Calculated properties

- the reaction CH3C* → CH2C* + H* on W(110): optB88-vdW//rev-vdW-DF2 (remark: not checked against measurements) reaction energy (each species adsorbed separately) 0.02 eV
- Si-substituted ZnO (P63mc, Zn-site dopant fraction 6.25%, dopant concentration 2.6×10²¹ cm⁻³), periodic dopants in the neutral charge state, lattice vectors of the r2SCAN-relaxed undoped host, spin-orbit effects omitted: TASK on r²SCAN geometries (remark: the same calculation in HSE06 missed its lab check; the Fermi level is uncertain) Fermi level above the valence band edge 3.898 eV, rise of the absorption edge 2.189 eV
- the gas-phase dissociative electron attachment e⁻ + YOF → YO + F⁻: r²SCAN-D4//ωB97X-D3(BJ) (remark: not checked against measurements) thermochemical threshold energy at 0 K 2.68 eV
- the gas-phase dissociation Pb(OH)4 → Pb(OH)3 + OH: B2GP-PLYP-D3(BJ)//ωB97X-D3(BJ) (remark: not checked against measurements) bond dissociation energy at 0 K 2.42 eV
- hafnium oxide in Pca21, v(O)-v(O) associate, charge -1, spin 1/2, on the O site with 4 Hf at a mean 2.18 Å and the O site with 4 Hf at a mean 2.18 Å, about C1 symmetry, nucleus: Hf with 6 O at 2.03 to 2.20 Å, 3.32 Å from the atom with the most spin: r²SCAN on HSE06 geometries (remark: hardly checked against measurements for such a metal; this charge is never the stable one; the electron may be partly the host's own; the orbital term is left out, and may be large; the isotropic part lacks core polarization) isotropic ¹⁷⁷Hf hyperfine coupling a 17.8 MHz, axial ¹⁷⁷Hf hyperfine coupling b (A∥ = a + 2b) 1.98 MHz
- alpha-cristobalite SiO2 (101) surface, single silanol coverage 4.9 /nm², reaction O-H* + Si(nPr)(OMe)3 → O-Si(nPr)(OMe)2* + MeOH (first ligand exchange), cell cross-section 1.63 nm² parallel to the surface: r²SCAN+rVV10 lower bound on the transition state's imaginary frequency 835 cm-1
- an extra O atom in amorphous W36Si14N50, in one cell, at the highest saddle of the easiest endless path, with nearby atoms Si 1.64, Si 1.66, N 2.16 Å away, without zero-point energy: PBEsol on rescaled r²SCAN geometries (remark: not checked against measurements; for H in metallic glasses such barriers are mostly above the measured ones; a learned potential made the glass) activation energy of permeation (per atom, from triplet O2 gas) -0.39 eV, activation energy of diffusion 3.28 eV
- Rh(C2H5)F2* dissociation into RhF2* and C2H5* on the Al/Rh-terminated RhAl(110) surface: RPBE//rev-vdW-DF2 (remark: this method puts whole depositions too far uphill) reaction energy (each species adsorbed separately) 0.55 eV
- wurtzite gallium nitride, O(N)-v(Ga) associate, lowest-energy configuration for each charge state: DFT-HSE06 (remark: not checked against measurements) change in formation energy at a hydrostatic volume change of -1.5% (charge -1, Fermi level at the valence band top) 34 meV, change in formation energy at a hydrostatic volume change of +1.5% (charge -1, Fermi level at the valence band top) -50 meV, change in formation energy at -2% biaxial strain in the (001) plane (charge -1, Fermi level at the valence band top) -44 meV, change in formation energy at +2% biaxial strain in the (001) plane (charge -1, Fermi level at the valence band top) -248 meV, change in formation energy at -1% strain under uniaxial stress along [100] in the most favourable orientation (charge -1, Fermi level at the valence band top) -62 meV, change in formation energy at +1% strain under uniaxial stress along [100] in the most favourable orientation (charge -1, Fermi level at the valence band top) -65 meV
- gas-phase reaction GaBr3 + H2O → GaBr2(OH) + HBr: ωB97M(2)//ωB97M-V (remark: not checked against measurements; the saddle lies below the separated products; the barrier from the reactants' complex may be much higher) activation enthalpy at 298 K (one step, from separated reactants) 40.9 kJ/mol
- wurtzite Al0.75Sc0.25N with La on 8.33% of the cation sites, stress-free, one quasi-random Al32Sc12La4N48 cell: DFT (LDA) (remark: the same calculation in r2SCAN+rVV10 missed its lab check) optical permittivity perpendicular to c 5.75, optical permittivity along c 5.91
- amorphous In-Ga oxide (In:Ga = 1:2), O atom (bonded to 1 In and 2 Ga; 2.42 Å from the defect) at an O vacancy (charge 0; the missing O was bonded to 4 Ga; nearest metals Ga at 1.8 Å, Ga at 2.1 Å, Ga at 2.3 Å, Ga at 2.3 Å and Ga at 3.2 Å): HSE06 on r²SCAN geometries (remark: such values missed their lab check; a learned potential made the glass) quadrupole coupling C_Q of ¹⁷O 3.99 MHz
- gaseous c-C3F6, name: hexafluorocyclopropane: r²SCAN-D4//ωB97X-D3(BJ) (remark: not checked against measurements) adiabatic ionization energy (the cation is rearranged) 9.54 eV, anion vertical detachment energy 1.99 eV
- atomic N adsorbed on Ru(0001) precovered with 7.9 F per nm², 1.02 nm² cell: rev-vdW-DF2 net Bader charge on the adsorbate -0.77 e, work function change on adsorption 0.11 eV, highest harmonic wavenumber of the adsorbate 564 cm-1
- cubic yttrium oxide in Ia-3, Ge(Y)-N(O) associate, C1-symmetric defect with net charge 0: RPBE at r²SCAN's lattice (remark: the defect has a further local mode, which wasn't calculated) bond length N-Ge (at the defect) 1.839 Å
- aluminum substituted for silicon at the coincidence interface between silicon-terminated CoSi2(111) and titanium (0001), substituting on the most open Si site, one solute atom per 0.86 nm², matched at 7:12 surface cells, rotated by 10.9°, Ti strained by -2.2% and -2.2%: DFT-r2SCAN (remark: not checked against measurements; an idealized interface, with no sites tried inside the Ti; the partner has distorted; the host has moments that may be an artifact; the interface was relaxed in a higher electronic state) segregation energy from a substitutional site in bulk CoSi2 (negative if bound) -0.36 eV
- the gas-phase dissociative electron attachment e⁻ + MnBr → Mn + Br⁻: CCSD(T)//ωB97X-D3(BJ) (remark: not checked against measurements) thermochemical threshold energy at 0 K -0.39 eV
- the reaction Ru(CO)4* → Ru(CO)3* + CO* on Al-terminated RuAl(100) precovered with 3.7 C2H5 per nm², 1.07 nm² cell: rev-vdW-DF2 (remark: the layer rearranges into a higher form than its reference, and a lower one may exist) Ru-C distance in the transition state (breaking bond) 2.76 Å, magnitude of the transition state's imaginary frequency (rigid slab) 55 cm-1, net Bader charge on the adsorbate in the transition state -2.47 e, zero-point correction to the forward barrier -0.02 eV
- peroxide-type STH defect (q = +2) in a-InGaZnO4 (low density, 4.75 g cm⁻³), residing within a few Å of an O atom with states at the top of the valence band, original first shell: Ga at 1.85 Å, Zn at 1.99 Å, In at 2.07 Å: DD-PBE0 (remark: a learned potential made the glass; not checked against measurements, and a related check on crystals missed; one site in one model) transition level below conduction band (+2/0) 2.53 eV, transition level above valence band (+2/0) 1.25 eV
- lone gold atom on a free-standing one-layer 1T-TiS2 membrane with one missing S atom in the top face: r²SCAN+rVV10 (remark: this method missed its lab check) binding energy (at its deepest site, against the free atom, positive if bound) 3.43 eV, energy relative to the free atom (at the transition state for passing through) -0.82 eV, energy relative to bulk Au (at its deepest site) 0.38 eV, energy relative to bulk Au (at the transition state for passing through) 3.00 eV, energy relative to an adatom on the pristine sheet (at its deepest site) -1.58 eV, energy relative to an adatom on the pristine sheet (at the transition state for passing through) 1.04 eV
- amorphous mixed oxide of indium, gallium and zinc in the atomic proportions 5:1:3, O atom (neighbours Ga at 1.86 Å (which has 4 O), Zn at 1.98 Å (4 O), In at 2.19 Å (6 O), In at 2.21 Å (5 O); 3.99 Å from the defect) at an O vacancy (charge 0; the missing O was bonded to 3 In and 1 Zn; nearest metals In at 1.7 Å, In at 1.9 Å, Zn at 2.2 Å, In at 2.7 Å and In at 3.5 Å): r²SCAN with a full core hole (remark: such values missed their lab check; a learned potential made the glass) shift of the onset of the O K-edge absorption (relative to the same atom without the defect) 0.17 eV, shift of the centroid of the O K-edge absorption (relative to the same atom without the defect) -0.24 eV
- Si-N bond scission by aqueous HF in Si(NH2)2F-NHSiH3 (a model cluster for Si3N4), microsolvated by 6 extra waters, 1 mol/L etchant, associative route: ωB97M-V/SMD//B3LYP-D4 (remark: this method missed its lab check; the change with temperature is unreliable; probably overstates the barrier, as another protonated group would leave first; ωB97M-V's Si-N barriers are far below those from measured etch rates) Gibbs energy barrier at 80 °C (largest rise from the reactants or any minimum reached first) 52.9 kJ/mol, log10 of the Eyring rate per bond in s⁻¹ (80 °C, 1 mol/L of etchant) 5.0
- gas-phase electron-impact dissociative ionization MoClBr3 + e⁻ → Br⁺ + MoClBr2 + 2e⁻: PBE0-D3(BJ)//ωB97X-D3(BJ) (remark: not checked against measurements) thermochemical threshold energy at 0 K 14.63 eV
- monoclinic zirconia, Cr(Zr), total magnetic moment 3 μB for q = -1 and 4 μB for q = -2: DFT-r2SCAN (remark: this method missed its lab check) transition level above valence band (-1/-2) 3.97 eV, transition level below conduction band (-1/-2) 0.18 eV
- one Fe atom on free-standing pristine monolayer 1H-WSe2: RPBE on r²SCAN+rVV10 geometries (remark: the same calculation in r2SCAN+rVV10 missed its lab check) binding energy (at its deepest site, against the free atom, positive if bound) 0.83 eV
- Cu2O(100) model of Cu native oxide with 5.6 bridging OH nm⁻² compared with amorphous SiO2 with 4.1 OH nm⁻², initial uptake of HfCl4 after the inhibitor aniline (100 Pa; a full layer wherever it stays), p_precursor = 10 Pa: transition-state theory on HSE06-D3(BJ)//r²SCAN+rVV10 (no better than guessing on published processes) (remark: r2SCAN+rVV10 missed its lab check on sticking probabilities; first steps on ideal surfaces, not a film's selectivity; one patch of a glass that a learned potential made; the limits are for a further step that takes 1 s or no time; the slab has a lower form; this approach missed its lab check on selectivity) lower limit of log10 of the uptake rate on oxidised Cu over that on SiO2 (150 °C) -19.7, lower limit of log10 of the uptake rate on oxidised Cu over that on SiO2 (250 °C) -16.7, lower limit of log10 of the uptake rate on oxidised Cu over that on SiO2 (350 °C) -14.6, upper limit of log10 of the uptake rate on oxidised Cu over that on SiO2 (150 °C) -16.9, upper limit of log10 of the uptake rate on oxidised Cu over that on SiO2 (250 °C) -14.4, upper limit of log10 of the uptake rate on oxidised Cu over that on SiO2 (350 °C) -12.7
- the reaction Al(N(CH3)2)3* + TiF4* → Al(N(CH3)2)3F* + TiF3* on Al-terminated γ-TiAl(110): harmonic transition-state theory on r²SCAN+rVV10//rev-vdW-DF2 (remark: the same calculation in rev-vdW-DF2 missed its lab check on barriers; the slab's lower magnetic state isn't used) log10 of the forward rate constant in s⁻¹ (200 °C, per site at unit coverages) -0.5, log10 of the forward rate constant in s⁻¹ (300 °C, per site at unit coverages) 1.9, log10 of the forward rate constant in s⁻¹ (400 °C, per site at unit coverages) 3.7
- gas-phase reaction Zr(iBu)4 → ZrH(iBu)3 + Me2C=CH2: transition-state theory on ωB97M-V//PBE0-D3(BJ) (remark: not checked against measurements; the saddle lies below the separated products) log10 of the high-pressure rate constant in s⁻¹ (200 °C) 2.3, log10 of the high-pressure rate constant in s⁻¹ (300 °C) 4.2, log10 of the high-pressure rate constant in s⁻¹ (400 °C) 5.6
- copper in Fm-3m, As_Cu at the (111) CTB: RPBE on r²SCAN geometries (remark: not checked against measurements) segregation energy (on the site nearest the fault plane, negative if bound) -0.061 eV
- gas-phase reaction Al(NEt2)3 → AlH(NEt2)2 + EtN=CHMe: transition-state theory on ωB97M(2)//PBE0-D3(BJ) (remark: not checked against measurements) log10 of the high-pressure rate constant in s⁻¹ (200 °C) -4.8, log10 of the high-pressure rate constant in s⁻¹ (300 °C) -1.6, log10 of the high-pressure rate constant in s⁻¹ (400 °C) 0.6
- non-crystalline Ga-Zn oxide of metal composition Ga:Zn = 5:1, Zn atom (neighbours O at 1.91, 2.00, 2.06, 2.16 and 2.34 Å; nearest metal Ga at 2.81 Å; 6.13 Å from the defect) at an O vacancy holding one H (charge 0; as H on metal; the missing O was bonded to 3 Ga; nearest metals Ga at 1.8 Å, Ga at 1.9 Å, Ga at 2.3 Å, Ga at 2.9 Å and Ga at 3.3 Å): DFT-r2SCAN (remark: not checked against measurements; a learned potential made the glass; the isotropic part lacks core polarization; this form is never the stable one in HSE06) isotropic ⁶⁷Zn hyperfine coupling 36.2 MHz, principal ⁶⁷Zn hyperfine value (smallest in size) 34.8 MHz, principal ⁶⁷Zn hyperfine value (middle in size) 35.8 MHz, principal ⁶⁷Zn hyperfine value (largest in size) 38.2 MHz
- O vacancy with 2 added H atoms near the amorphous Al2O3/amorphous InGaZn4O7 interface, 0.2 Å into the a-InGaZn4O7 from interface 2: DFT-HSE06 (remark: one site in one model; a lower structure may be missing; includes a wider rearrangement of the stack; not checked against measurements) binding energy (positive if bound) relative to 2 free H atoms (charge +2 before and after) 5.84 eV